Simulation summary

[r²SCAN on r²SCAN+rVV10 geometries] bare Cu(110), surface Cu atom (bonded to 7 Cu, and to Cl and Mo of the adsorbate; 0.1 Å above the adsorbate-free surface's top heavy atom; one of 4 alike) beside the adsorbed product of the step MoCl5 → MoCl4* + Cl*, coverage 0.93 per nm² (remark: the product may have lower forms): Bader effective charge of copper in the ground state = 0.17 e, Bader atomic charge q(Cu) in the core-hole final state, hole charge counted = 0.67 e, initial-state Cu 2p3/2 CLS range over like atoms (max − min) = 0.10 eV
[r²SCAN+rVV10] one Ti adatom on strained W(110) (εxx = εyy = +1.5%): closest W separation at the diffusion saddle point (lowest-barrier hop) = 2.52 Å, zTS − z_top(clean) for the lowest-barrier hop = 2.03 Å, q_Bader at the saddle point of the easiest hop = 0.82 e, magnitude of the adatom's Hirshfeld spin moment at the transition state of the lowest-barrier hop = 1.29 μ_B
[r²SCAN+rVV10 with HSE06 band edges] Al4Sb3As (P-43m, cubic), interstitial Ti, ordered phase of the alloy (remark: a lower state may be missing; a further charge may be stable): highest stable charge state = 2 e, lowest stable charge state = 0.00 e
[harmonic transition-state theory on rev-vdW-DF2] the reaction CH3CH2I* → C2H5* + I* on Ir(111) precovered with 1.9 (MeCp) per nm², 1.61 nm² cell (remark: this method missed its lab check on clean surfaces' barriers; any barrier to entering the layer is left out; further bonds break past the saddle): log10(sr) at 300 °C, with sr the reactive sticking coefficient without blocking by the layer = 0.0
[rev-vdW-DF2 on r²SCAN+rVV10 geometries] Si40C44H60 model of a-SiC:H at 42 at% H, reaction Si-C + HCl → Si-Cl + H-C of one molecule with one Si-C bond, low-product bond of 1.89 Å, the attacked Si in 4-fold C coordination, the leaving C linked to 1 H and 3 Si at 84°, 113° and 116° to the bond (remark: barely checked against measurements; the glass is a bond-switching model; probably about 0.2 eV too low, to judge by coupled cluster on molecules): TS energy (relative to the isolated molecule and bare glass) = 1.52 eV, ΔE‡ relative to the molecule's lowest minimum beside the bond = 1.41 eV
[HISS] InGaZnO4 (P2/m), Li on Zn's site next to interstitial F, with its cations ordered, net spin 4 μB at charge +2 and 3 μB at charge +1 (remark: the same atoms are lower as another defect; such values missed their lab check): effective vibrational quantum ħΩ at charge +2 along the generalized coordinate Q between charge states +2 and +1 = 24 meV, reorganization energy in charge state +1, from the optimized geometry of charge state +2 = 1.61 eV, S (q = +1, from the q = +2 geometry) = 49, effective vibrational quantum ħΩ at charge +1 along the generalized coordinate Q between charge states +2 and +1 = 30 meV, free-to-bound emission linewidth at 0 K (electron capture in charge state +2) = 0.50 eV
[r2SCAN] amorphous In-Zn mixed oxide with a molar In-to-Zn ratio of 1:1, O atom (bonded to 1 In and 2 Zn; 3.03 Å from the defect) at interstitial H (charge +1; as a hydroxyl; nearest metals Zn at 2.3 Å, Zn at 2.3 Å, Zn at 2.6 Å, Zn at 2.9 Å and In at 3.0 Å) (remark: not checked against measurements; a learned potential made the glass; without the cell's charged background, about 0.2 eV higher per unit of positive charge; with the core hole its sign may differ): initial-state O 1s core-level shift (CLS) from the mean O binding energy in the defect-free film = -0.03 eV, O 1s BE shift (initial state only, same atom, defective minus pristine) = 0.03 eV
[r²SCAN+rVV10] otherwise uncovered germanium (001) surface with 2×1 periodicity, reaction SbH* → Sb* + H* (decomposition of an adsorbed fragment; the group's H moves to a surface Ge atom that is two bonds from its site) bridging the two atoms of one dimer (Ge and Ge), 2.56 nm² surface cell (remark: this method missed its lab check on barriers): activation energy barrier (Ea) = 0.75 eV, reverse barrier = 0.68 eV
[rev-vdW-DF2] the reaction Al(CH3CH(CH2)CH3)2(acac)* → Al(CH3CH(CH2)CH3)(acac)* + CH3CH(CH2)CH3* on Al/Ru-terminated RuAl(110), acac: acetylacetonate: length of the breaking Al-C bond in the transition state = 2.35 Å, absolute value of the transition-state imaginary frequency, frozen slab = 67 cm^-1, Bader charge on the adsorbate in the transition state (net) = -0.81 e, ZPE difference between transition state and initial state = 0.08 eV
[HSE06-D3(BJ)//r²SCAN+rVV10] α-cristobalite SiO2(101) with 4.9 single silanols per nm², reaction O-Pd(acac)* + HCOOH → O-Pd(O2CH)* + Hacac (co-reactant's ligand exchange; following O-H* + Pd(acac)2 → O-Pd(acac)* + Hacac; the grafted Pd is bonded to one O and one OH of the surface), 1.63 nm² cell (remark: r2SCAN+rVV10 missed its lab check on barriers; other bonds change too): overall energy barrier including desorption (largest rise from any state to a subsequent one) = 1.96 eV
[PBE0-D3(BJ)//ωB97X-D3(BJ)] gas-phase dissociative ionization e⁻ + Ti(SiH3)(NMe2)3 → Ti(SiH3)(NMe2)2 + NMe2⁺ (rearranged) + 2 e⁻ (remark: not checked against measurements): Eth (thermochemical, 0 K) = 9.34 eV
[r²SCAN+rVV10//rev-vdW-DF2] splitting of surface-bound AlH(CH3)2 into surface-bound Al(CH3)2 and H on the Al/Ni-terminated (110) face of NiAl already carrying 7.5 CH3 adsorbates per square nanometer, surface cell area 0.94 nm² (remark: the same calculation in rev-vdW-DF2 missed its lab check on clean surfaces' barriers; the layer rearranges into a lower form than its reference; an adsorbed state may be short-lived; the layer has a lower arrangement that the search missed; counts from the reactant's rearranged layer; the top may be too high, as its layer is in a higher form than the reactant's): forward activation barrier from the adsorbed reactant = 0.24 eV
[LC-ωPBE-D3(BJ)/SMD//B3LYP-D4] Al–O scission reaction between HCl and a water-solvated aluminum silicate cluster (Al(OH)2(H2O)-OSi(OH)3), extra explicit H2O: 3, etchant: 1 mol/L, preassociated, pathway: metal binds incoming ligand first (remark: this method missed its lab check; includes the metal's uptake of water; the metal may hold too few waters; forms with a further bridge, which can be much lower, were left out): ΔGRC relative to isolated reactants (T = 25 °C) = -43.1 kJ/mol
[ωB97X-D3(BJ)] oxidative addition reaction RuH2(PF3)3 + SiH4 → RuH3(SiH3)(PF3)3 in the gas phase: Hirshfeld atomic charge on ruthenium in reactant 1 = 0.06 e, length of the reacting Si–H bond in the second reactant = 1.48 Å, second-reactant Mayer bond order for the Si–H bond that undergoes reaction = 0.96, Hirshfeld partial charge on the Si atom of the second reactant = 0.29 e
[ωB97M-V/SMD//B3LYP-D4] F⁻-induced scission of the Si-Br bond of the halogen-etched Si model cluster Si(SiH3)3-Br in water, associative attack at 1 molar etchant, with 2 more water molecules included explicitly (remark: this method missed its lab check): ΔGRC relative to isolated reactants (T = 25 °C) = 26.1 kJ/mol, relative Gibbs energy of the intermediate adduct (25 °C, separated reactants taken as zero) = -52.1 kJ/mol, ΔG of the product complex vs. separated reactants (25 °C) = -60.2 kJ/mol
[r2SCAN] amorphous In-Zn mixed oxide with a molar In-to-Zn ratio of 1:2, In atom (bonded to 5 O; 3.85 Å from the defect) at an O vacancy (charge 0; the missing O was bonded to 2 In and 1 Zn; nearest metals Zn at 1.6 Å, In at 1.7 Å, In at 1.8 Å, In at 3.3 Å and Zn at 3.6 Å) (remark: not checked against measurements; a learned potential made the glass; with the core hole its sign may differ): initial-state In 1s core-level shift (CLS) from the mean In binding energy in the defect-free film = 0.23 eV, In 1s BE shift (initial state only, same atom, defective minus pristine) = 0.02 eV
[PBEsol ΔSCF on HSE06 geometries] Al2O3 film on the As-terminated In0.5Ga0.5As(001) substrate, Al atom (bonded to 1 F at 1.70 Å and 4 O at 1.82 to 2.03 Å; bonded to the added F; 2.3 Å into the amorphous Al2O3 from the interface) at an As dangling bond (backed by one As, one Ga and one In) with added F (charge -2; at the interface) in a stack (remark: atoms' shifts narrowly missed their lab check; one small model of the interface; the alloy is an ordered stand-in; the passivant doesn't stay bonded at the defect; the defect has rebonded away from its first site; the frozen core made Al's shifts 12% off in test molecules): ΔEB(Al 2p) referenced to the average line position inside the a-Al2O3 layer without the defect = -1.01 eV, Al 2p binding energy shift due to initial-state effects, relative to the line averaged over the interior of the amorphous Al2O3 before the defect is introduced = -0.94 eV, ΔBE(Al 2p), final-state component, w.r.t. avg. BE inside defect-free a-Al2O3 = -0.07 eV
[HSE06] O interstitial near the SiO2–Si(110) interface, 5.7 Å inside amorphous SiO2 from interface 2, 1×H + 1×O bonding in charge state 0, 1×H + 1×Si in charge state -2 (remark: one site in one model; one charge is only metastable; the defect moves or rebonds away from this site; this method missed its lab check; includes rebonding): ΔQ (0/-1) = 5.2 amu^½ Å
[HSE06] cubic aluminum phosphide, substitutional Cu impurity at the Al site (remark: less sure for a partly filled d or f shell; this method missed its lab check): (0/1−) charge transition level above the VBM = 0.75 eV, (0/1−) charge transition level below the CBM = 1.54 eV, (1−/2−) charge transition level above the VBM = 1.37 eV, (1−/2−) charge transition level below the CBM = 0.91 eV
[HSE06//r²SCAN+rVV10] F-containing amorphous Al2O3 (restructured, HF uptake of 5.4 molecules nm⁻²), removal of one surface atom as H2O(g), 1.11 nm² surface cell (remark: not checked against measurements; a rebuilt layer, which a real surface needn't reach; an upper bound; one patch of a glass that a learned potential made): removal energy at the easiest site found, with any ligands taken from the surface = 1.03 eV
[DD-r²SCAN] gallium phosphide (GaP), substitutional Mo impurity at the Ga site, most stable geometry for each charge state (remark: not checked against measurements): (1+/0) charge transition level above the VBM = 1.01 eV, pressure coefficient of the (+1/0) charge transition level with respect to the valence band edge = -14 meV/GPa, ∂(E_CBM − ε(+1/0))/∂P = -4 meV/GPa
[r2SCAN] a-In-Ga-Sn-O (In:Ga:Sn = 4:1:1) containing an H_i defect, mean over samples (remark: a learned potential made the glass; the activation energy is too high, to judge by measurements on In-Ga-Zn oxides): long-range migration barrier from the lowest-energy site, charge state +1 = 1.38 eV
[ωB97M-V/SMD//B3LYP-D4] first transition state in the aqueous cleavage of the Si-N bond of SiF2-NH in the ring SiF2NH(SiH2NH)3 (a cluster model of silicon nitride) by water (helped by H3PO4), 3 further explicit waters, etchant at 1 mol/L, associative path; at this point: Si-O forms: Si(central)–N(leaving) Wiberg index = 0.78, intrinsic atomic orbital partial charge on the central silicon atom = 1.89 e, IAO atomic charge on the departing N atom = -1.18 e, WBI of the forming Si–O bond = 0.19
[r²SCAN+rVV10 on rescaled r²SCAN geometries] MoSi2 (I4/mmm), F trapped at a vacancy of Mo, F next to 1 Si, including the vacancy's formation, F taken from HF with release of H2, removed Mo referred to the pure element (remark: not checked against measurements; vacancy energies converge slowly with the cell's size in this crystal): heat of solution without zero-point correction = 4.86 eV, dissolution energy with r2SCAN zero-point correction = 4.81 eV